Relaxed structures from a DFT study of Zn at the Σ5 (001) twist grain boundary in fcc Ir

They can include metastable forms and reference structures, such as a clean host or a free molecule. Learned potentials proposed many of the starting structures, and made any amorphous part.

A bicrystal and its third vector (Ir139Zn), relaxed in r2SCAN:
140
Lattice="6.0794 6.0794 0.0006 -6.0794 6.0794 -0.0016 -1.2178 -2.4351 27.4366" pbc="T T T"
Ir 0.001 0.001 0.862
Ir 0.001 6.079 0.857
Ir -1.229 2.446 1.17
Ir 1.232 3.634 1.173
Ir -2.443 4.849 1.171
Ir 3.636 4.848 1.171
Ir -3.633 7.31 1.168
Ir 2.446 7.309 1.171
Ir -1.228 8.524 1.17
Ir 1.233 9.713 1.171
Ir 0.605 1.812 3.002
Ir -3.038 3.039 3.036
Ir 3.042 3.039 3.037
Ir -0.605 4.269 3.001
Ir -4.266 5.476 3.002
Ir 1.814 5.473 3.003
Ir -1.81 6.686 3
Ir 4.269 6.683 3.002
Ir 0.608 7.89 3.001
Ir -0.602 10.349 3.001
Ir 0.002 0 4.943
Ir -1.205 2.434 4.938
Ir 1.204 3.644 4.938
Ir -2.433 4.876 4.937
Ir 3.647 4.873 4.939
Ir 0.002 6.08 4.938
Ir -3.644 7.285 4.938
Ir 2.437 7.283 4.938
Ir -1.201 8.514 4.937
Ir 1.207 9.724 4.939
Ir 0.623 1.821 6.864
Ir -3.037 3.039 6.861
Ir 3.042 3.039 6.861
Ir -0.626 4.26 6.862
Ir -4.256 5.459 6.863
Ir 1.82 5.452 6.862
Ir -1.817 6.706 6.861
Ir 4.26 6.699 6.864
Ir 0.63 7.898 6.863
Ir -0.619 10.336 6.862
Ir 0.002 -0.002 8.787
Ir -1.198 2.432 8.787
Ir 1.212 3.65 8.781
Ir -2.426 4.869 8.781
Ir 3.649 4.878 8.787
Ir 0.002 6.079 8.772
Ir -3.645 7.279 8.786
Ir 2.431 7.288 8.782
Ir -1.207 8.508 8.78
Ir 1.203 9.726 8.787
Ir -1.803 0.61 10.724
Ir 0.614 1.802 10.725
Ir -3.038 3.039 10.685
Ir 3.042 3.039 10.685
Ir -0.61 4.263 10.716
Ir -4.272 5.467 10.724
Ir 1.818 5.466 10.716
Ir -1.813 6.691 10.714
Ir 0.615 7.892 10.716
Ir -0.609 10.353 10.724
Ir 1.224 3.623 12.544
Ir -2.452 4.857 12.545
Ir 2.457 7.3 12.544
Ir -1.22 8.534 12.543
Ir -1.222 2.466 12.565
Ir -4.853 3.611 12.565
Ir 3.614 4.853 12.568
Ir -3.61 7.304 12.564
Zn 0.003 -0.002 12.874
Ir 0.004 6.076 12.851
Ir -3.035 3.037 14.59
Ir 3.045 3.036 14.591
Ir -0.598 1.805 14.895
Ir -5.472 4.265 14.894
Ir 0.606 4.266 14.886
Ir -1.8 5.477 14.883
Ir 4.278 5.474 14.893
Ir -4.266 6.677 14.89
Ir 1.811 6.675 14.882
Ir -0.595 7.884 14.885
Ir -2.429 1.221 16.715
Ir 1.236 2.427 16.715
Ir -1.22 3.645 16.717
Ir -3.645 4.847 16.714
Ir 2.433 4.852 16.721
Ir -2.426 7.298 16.719
Ir 1.232 8.504 16.722
Ir -1.223 9.723 16.712
Ir 0.007 -0.002 16.753
Ir 0.007 6.079 16.758
Ir -1.828 5.465 18.649
Ir -1.833 -0.607 18.655
Ir -0.599 1.832 18.656
Ir -3.036 3.036 18.651
Ir 3.044 3.036 18.652
Ir -5.471 4.24 18.655
Ir 0.615 4.244 18.65
Ir -4.237 6.679 18.661
Ir 1.837 6.686 18.659
Ir -0.607 7.907 18.652
Ir 0.006 -0.011 20.585
Ir -2.421 1.221 20.578
Ir -4.867 2.421 20.58
Ir 1.213 2.42 20.578
Ir -1.211 3.65 20.573
Ir -3.642 4.86 20.577
Ir 2.438 4.861 20.58
Ir 0.006 6.069 20.588
Ir -2.422 7.3 20.579
Ir -1.214 9.73 20.57
Ir -1.817 -0.599 22.502
Ir -0.605 1.81 22.502
Ir -3.047 3.039 22.498
Ir 3.032 3.039 22.498
Ir -5.456 4.248 22.5
Ir 0.625 4.249 22.503
Ir -1.816 5.478 22.501
Ir -4.25 6.682 22.505
Ir 1.828 6.685 22.507
Ir -0.607 7.888 22.502
Ir 0.015 -0.003 24.442
Ir -2.442 1.212 24.44
Ir -4.857 2.42 24.438
Ir 1.221 2.419 24.44
Ir -1.215 3.642 24.396
Ir -3.642 4.871 24.439
Ir 2.438 4.87 24.439
Ir 0.016 6.077 24.444
Ir -2.441 7.293 24.437
Ir -1.214 9.722 24.395
Ir -1.808 -0.627 26.269
Ir -0.615 1.835 26.27
Ir -3.019 3.049 26.273
Ir 3.061 3.048 26.272
Ir -5.487 4.24 26.269
Ir 0.595 4.24 26.271
Ir -1.809 5.453 26.268
Ir -0.615 7.916 26.269
Ir -4.253 6.683 26.57
Ir 1.826 6.684 26.572

A bicrystal and its third vector (Ir69Zn), relaxed in r2SCAN:
70
Lattice="6.0794 0 0.0018 0 6.0794 -0.0012 -1.2147 -2.4383 27.4367" pbc="T T T"
Ir 0.004 0 0.861
Ir 2.45 1.231 1.173
Ir 4.855 2.447 1.174
Ir 1.236 3.635 1.174
Ir 3.641 4.849 1.174
Ir 4.273 0.606 3.004
Ir 0.61 1.812 3.004
Ir 3.046 3.04 3.037
Ir 5.48 4.271 3.005
Ir 1.818 5.476 3.006
Ir 0.006 0.001 4.941
Ir 2.441 1.206 4.942
Ir 4.881 2.435 4.941
Ir 1.21 3.645 4.941
Ir 3.651 4.876 4.941
Ir 4.266 0.626 6.867
Ir 0.633 1.821 6.868
Ir 3.047 3.04 6.861
Ir 5.46 4.26 6.867
Ir 1.826 5.455 6.867
Ir 0.006 0 8.78
Ir 2.434 1.206 8.785
Ir 4.88 2.427 8.785
Ir 1.213 3.653 8.785
Ir 3.66 4.874 8.785
Ir 1.819 -0.619 10.72
Ir 4.274 0.618 10.72
Ir 0.626 1.81 10.72
Ir 3.047 3.04 10.689
Ir 5.468 4.268 10.721
Ir 2.48 1.216 12.562
Ir 4.871 2.472 12.562
Ir 1.222 3.606 12.562
Ir 3.612 4.863 12.564
Zn 0.007 -0.002 12.869
Ir 3.049 3.034 14.596
Ir 4.282 -0.612 14.894
Ir 1.816 0.594 14.889
Ir -0.597 1.8 14.894
Ir 0.612 4.261 14.895
Ir 2.436 -1.235 16.721
Ir 3.656 1.214 16.721
Ir 1.237 2.419 16.72
Ir 4.862 3.64 16.719
Ir 0.011 -0.006 16.753
Ir 4.253 -0.619 18.654
Ir 1.842 0.6 18.662
Ir -0.602 1.823 18.655
Ir 3.047 3.03 18.657
Ir 0.618 4.237 18.654
Ir 2.441 -1.224 20.582
Ir 0.01 -0.016 20.589
Ir 3.66 1.215 20.583
Ir 1.216 2.416 20.582
Ir 4.871 3.644 20.575
Ir 0.627 -1.836 22.504
Ir 4.267 -0.605 22.504
Ir 1.832 0.598 22.508
Ir -0.602 1.804 22.503
Ir 3.036 3.034 22.503
Ir 2.442 -1.215 24.441
Ir 0.019 -0.008 24.445
Ir 3.642 1.207 24.442
Ir 1.226 2.414 24.442
Ir 4.869 3.637 24.398
Ir 0.598 -1.844 26.273
Ir 4.276 -0.633 26.272
Ir -0.611 1.831 26.272
Ir 3.065 3.043 26.275
Ir 1.83 0.598 26.575
